Simulation summary

[optB88-vdW//rev-vdW-DF2] reaction Si2H6* → 2 SiH3* on Co/Si-terminated CoSi(100) precovered with 0.6 iPr-dad per nm², 1.56 nm² cell, iPr-dad: 1,4-diisopropyl-1,4-diazabutadiene (remark: the same calculation in rev-vdW-DF2 missed its lab check on clean surfaces' barriers; the clean surface's value is doubtful; the clean surface's cell may differ in width): ΔETS relative to the clean surface (gas-phase reference for both) = -0.08 eV
[optB88-vdW//rev-vdW-DF2] reaction Co(tmeda)Cl2* → Co(tmeda)Cl* + Cl* on Si-terminated CoSi2(111) precovered with 6.1 Co per nm², 1.49 nm² cell, tmeda: tetramethylethylenediamine (remark: the same calculation in rev-vdW-DF2 missed its lab check on clean surfaces' barriers; the saddle has no imaginary mode on a rigid slab; the clean surface was searched harder than the layer; the clean surface's value is doubtful; it binds differently on the clean surface): ΔETS relative to the clean surface (gas-phase reference for both) = -0.36 eV
[RPBE//rev-vdW-DF2] conversion of adsorbed Ru(acac)3 into adsorbed Ru(acac)2 plus adsorbed acac on Ru(10-15) covered beforehand with 5.9 CO per nm², 1.69 nm² cell, acac: acetylacetonate: ΔETS relative to the clean surface (gas-phase reference for both) = 3.08 eV
[rev-vdW-DF2] MoH2Cp2* → MoH2(Cp)* + (Cp)* on Mo(110) at an O precoverage of 6.8 nm⁻², surface cell area 1.75 nm² (remark: this method missed its lab check on clean surfaces' barriers; the clean surface was searched harder than the layer): ΔETS relative to the clean surface (gas-phase reference for both) = 0.66 eV
[optB88-vdW//rev-vdW-DF2] reaction Ni(Me-amd)2* → Ni(Me-amd)* + Me-amd* on Al/Ni-terminated NiAl(110) precovered with 11.0 H per nm², 1.64 nm² cell, Me-amd: N,N'-dimethylacetamidinate (remark: the same calculation in rev-vdW-DF2 missed its lab check on clean surfaces' barriers; the barrier may be far too high, as the path may not begin at the reactant's lowest pose; it binds differently on the clean surface): ΔETS relative to the clean surface (gas-phase reference for both) = 0.86 eV
[optB88-vdW//rev-vdW-DF2] reaction IrF* → Ir* + F* on Si-terminated IrSi(011) (axes b < a < c) precovered with 5.1 F per nm², surface cell area 1.57 nm² (remark: the same calculation in rev-vdW-DF2 missed its lab check on clean surfaces' barriers; the surface itself rearranges; the clean surface's value is doubtful): ΔETS relative to the clean surface (gas-phase reference for both) = 0.28 eV
[RPBE//rev-vdW-DF2] H2* dissociation to 2 H* on Ir(111) + 2.5 Me-amd/nm², 1.61 nm² cell, Me-amd: N,N'-dimethylacetamidinate (remark: the saddle is mainly another motion than the bond's breaking; the clean surface's cell may differ in width; the clean surface's value is doubtful): ΔETS relative to the clean surface (gas-phase reference for both) = 0.02 eV
[rev-vdW-DF2] the reaction AlCl3* → AlCl2* + Cl* on Al/Co-terminated CoAl(110) precovered with 14.3 Al per nm², 0.91 nm² cell (remark: this method missed its lab check on clean surfaces' barriers; the clean surface's value is doubtful): ΔETS relative to the clean surface (gas-phase reference for both) = -0.59 eV